First-principles data

Calculations on the aqueous cleavage of the Hf-O bond of HfF3-OSi(OH)3 (a cluster model of a silicate of Hf) by acid hydrolysis with H3O⁺ (1 M etchant, +3 explicit H2O, hydrolytic cleavage) with ωB97M-V/C-PCM//B3LYP-D4 (remark: this method missed its lab check; the metal has fewer neighbors than in many solids, so may react far more easily than its film; the metal may hold too few waters; ωB97M-V's barriers on metals are below measured ones; forms with a further bridge, which can be much lower, were left out) yield a Δ‡G at 25 °C (greatest increase from the reactants or any preceding local minimum) of 31.1 kJ mol⁻¹ and a per-bond log10 TST rate (rate in s⁻¹) for 1 M etchant at T = 25 °C of 7.4. With ωB97M-V/C-PCM//B3LYP-D4, we obtain for the aqueous cleavage of the Si-O bond of SiH(OH)2-OSiH3 (a cluster model of hydrogen silsesquioxane) by OH⁻ (3 further explicit waters, etchant at 1 mol/L, associative path) (remark: this method missed its lab check) a Δ‡G at 25 °C (greatest increase from the reactants or any preceding local minimum) of 43.2 kJ mol⁻¹ and a per-bond log10 TST rate (rate in s⁻¹) for 1 M etchant at T = 25 °C of 5.2. With r2SCAN-D4/SMD//B3LYP-D4, we obtain for aqueous-phase Si–H bond breaking induced by F⁻ in the Si(SiH3)(OH)2–H cluster representing Si (3 additional explicit waters, etchant concentration 1 mol/L, associative mechanism, alternative to the lowest-energy path located) (remark: this method missed its lab check) a Δ‡G at 25 °C (greatest increase from the reactants or any preceding local minimum) of 42.5 kJ mol⁻¹. With ωB97M-V/C-PCM//B3LYP-D4, we obtain for the aqueous oxidation of the Si-Si bond of SiH-Si at a corner of a ten-atom cage cut from silicon and capped with H, as on a (111) face (a cluster model of silicon) by HO2⁻ (extra explicit H2O: 3, etchant: 1 mol/L, reaction type: multistep oxidation) (remark: this method missed its lab check) a Δ‡G at 25 °C (greatest increase from the reactants or any preceding local minimum) of 40.8 kJ mol⁻¹ and a per-bond log10 TST rate (rate in s⁻¹) for 1 M etchant at T = 25 °C of 5.6. With ωB97M-V/C-PCM//B3LYP-D4, we obtain for the aqueous cleavage of the Si-Cl bond of SiH3-Cl by water (helped by HF) (3 further explicit waters, etchant at 1 mol/L, associative path) (remark: this method missed its lab check) a Δ‡G at 25 °C (greatest increase from the reactants or any preceding local minimum) of 36.0 kJ mol⁻¹ and a per-bond log10 TST rate (rate in s⁻¹) for 1 M etchant at T = 25 °C of 6.5. Calculations on the aqueous oxidation of the Si-Si bond of Si(OH)3-SiH2BH3⁻ (a cluster model of boron-doped silicon) by peracetic acid (single-step oxidation in 1 M etchant, 3 extra water molecules treated explicitly) with ωB97M-V/SMD//B3LYP-D4 (remark: this method missed its lab check) yield a Δ‡G at 25 °C (greatest increase from the reactants or any preceding local minimum) of 97.0 kJ mol⁻¹, a per-bond log10 TST rate (rate in s⁻¹) for 1 M etchant at T = 25 °C of -4.2 and a log10 k_Eyring (second order, per bond, k in L mol⁻¹ s⁻¹, dilute limit, 25 °C) of -4.2. With PBE0-D3(BJ)/SMD//B3LYP-D4, we obtain for the aqueous cleavage of the Ge-Si bond of GeH3-SiH3 (a cluster model of SiGe) by OH⁻ (3 further explicit waters, etchant at 1 mol/L, direct path with no adduct) (remark: this method missed its lab check; ωB97M-V's barriers for Ge and SiGe are far above those from measured etch rates) a Δ‡G at 25 °C (greatest increase from the reactants or any preceding local minimum) of 113.7 kJ mol⁻¹ and a per-bond log10 TST rate (rate in s⁻¹) for 1 M etchant at T = 25 °C of -7.1. With ωB97M-V/C-PCM//B3LYP-D4, we obtain for the aqueous cleavage of the Si-Ge bond of Si(OSiH3)(GeH3)2-GeH3 (a cluster model of SiGe under its native oxide) by water (direct mechanism in pure water, no adduct, 3 extra explicit H2O) (remark: this method missed its lab check; ωB97M-V's barriers for Ge and SiGe are far above those from measured etch rates) a Δ‡G at 25 °C (greatest increase from the reactants or any preceding local minimum) of 97.1 kJ mol⁻¹ and a log₁₀(k_TST/s⁻¹) per bond (pure H₂O, 25 °C) of -4.2. With PBE0-D3(BJ)/SMD//B3LYP-D4, we obtain for the aqueous cleavage of the Si-N bond of Si(NH2)2-NH in the ring Si(NH2)2NH(SiH2NH)2 (a cluster model of silicon nitride) by OH⁻ (3 further explicit waters, etchant at 1 mol/L, an alternative to the lowest path found, associative path) (remark: this method missed its lab check; ωB97M-V's Si-N barriers are far below those from measured etch rates) a Δ‡G at 25 °C (greatest increase from the reactants or any preceding local minimum) of 69.1 kJ mol⁻¹. With r2SCAN-D4/SMD//B3LYP-D4, we obtain for the aqueous oxidation of the Si-H bond of Si(SiH3)3-H (a cluster model of silicon) by peracetic acid with HF (3 additional explicit water molecules, 1 M preassociated etchant, single-step oxidation) (remark: this method missed its lab check; B3LYP-D4 and ωB97M-V disagree, so the saddle may be misplaced) a Δ‡G at 25 °C (greatest increase from the reactants or any preceding local minimum) of 74.8 kJ mol⁻¹ and a decadic logarithm of the Eyring–Polanyi rate per bond in s⁻¹ at 25 °C with the pre-formed etchant complex at 1 mol dm⁻³ of -0.3. Calculations on Si–O scission (cluster: Si(CH3)2(OH)-OSi(OH)3, model for: low-k SiCOH, etchant: aq. HF with H3O⁺) (1 M pre-complexed etchant, +3 explicit H2O, direct reaction, no adduct formed) with PBE0-D3(BJ)/SMD//B3LYP-D4 (remark: this method missed its lab check; a lower path may exist) yield a Δ‡G at 25 °C (greatest increase from the reactants or any preceding local minimum) of 79.9 kJ mol⁻¹ and a decadic logarithm of the Eyring–Polanyi rate per bond in s⁻¹ at 25 °C with the pre-formed etchant complex at 1 mol dm⁻³ of -1.2. Calculations on the aqueous-phase scission of the Si-O linkage by HF2⁻ in the Si(CH3)2(OH)-OSiH3 cluster representing an organosilicate low-κ dielectric (3 additional explicit H₂O, etchant at 1 mol L⁻¹, associative reaction path) with ωB97M-V/SMD//B3LYP-D4 (remark: this method missed its lab check) yield a Δ‡G at 25 °C (greatest increase from the reactants or any preceding local minimum) of 70.0 kJ mol⁻¹, a per-bond log10 TST rate (rate in s⁻¹) for 1 M etchant at T = 25 °C of 0.5 and a log10 k_Eyring (second order, per bond, k in L mol⁻¹ s⁻¹, dilute limit, 25 °C) of 0.5.